Computed values

Calculations on a Pca2_1 HfO₂ (101) slab in vacuum (8 cation layers) (polarization along c, 2 F⁻ adsorbed on the positive surface and 2 O replaced by F on the negative surface per 36 Å² cell) with r2SCAN+rVV10 (remark: not checked against measurements; it may have no barrier to the lower form; only metastable) yield a cation layer 1–2 spacing change vs. bulk (layer 1 at the positive polar face) of -8.5 %, a cation layer 2–3 spacing change vs. bulk (layer 1 at the positive polar face) of 3.6 %, a cation layer 3–4 spacing change vs. bulk (layer 1 at the positive polar face) of -4.8 %, a cation layer 4–5 spacing change vs. bulk (layer 1 at the positive polar face) of -0.9 %, a cation layer 5–6 spacing change vs. bulk (layer 1 at the positive polar face) of -1.8 % and a cation layer 6–7 spacing change vs. bulk (layer 1 at the positive polar face) of 11.4 %.